Calculated properties

Task: estimate the LAK on r2SCAN geometries result for an In atom (neighbours O at 2.05, 2.10, 2.11, 2.13 and 2.14 Å; nearest metal In at 3.19 Å; 3.24 Å from the defect) at interstitial H (charge 0; as H on metal; nearest metals Zn at 1.8 Å, Ga at 3.1 Å, Zn at 3.2 Å, In at 3.2 Å and In at 3.3 Å) in low-density a-InGaZnO₄ (ρ = 5.24 g/cm³) (remark: a learned potential made the glass; the isotropic part lacks core polarization; this form is never the stable one in HSE06).
Answer: ¹¹⁵In isotropic hyperfine coupling constant -43.5 MHz, ¹¹⁵In A-tensor principal value (smallest by absolute value) -41.5 MHz, intermediate-magnitude principal value of the ¹¹⁵In hyperfine tensor -42.9 MHz and A_max(¹¹⁵In) (hyperfine principal value of largest magnitude) -46.2 MHz